Computed values

Crystal & Symmetry & Theory & Elastic shear modulus [GPa] & Young's modulus [GPa] \\
\hline
La7C54 & P-31m, No. 162 & r2SCAN+rVV10 & 101 & 249 \\
CoNiAs2 & Pmma & r2SCAN & 68 & 175 \\
GaInN2 & C222, No. 21 & r2SCAN & 77 & 200 \\
Zr6SiBr12 & R-3 & r2SCAN+rVV10 & 22 & 53 \\
Pd3As2Se4 & Pbca, No. 61 & PBEsol & 34 & 92 \\
Sc15VReRu8Pt7 & R3m & PBEsol & 70 & 185 \\
Pd3Hf & P6_3/mmc, No. 194 & r2SCAN & 75 & 199 \\
Cs2Ge2Se5 & P-43m, No. 215 & r2SCAN+rVV10 & 3 & 9 \\
Ta36SnSi17C18 & P-6m2 & PBEsol & 119 & 306 \\
ZnPt2 & P-3m1, No. 164 & r2SCAN & 71 & 193 \\
BeNi7Se15S & Cm & r2SCAN & 48 & 120 \\
In8Zn4Se15S & P3m1, No. 156 & r2SCAN & 16 & 42 \\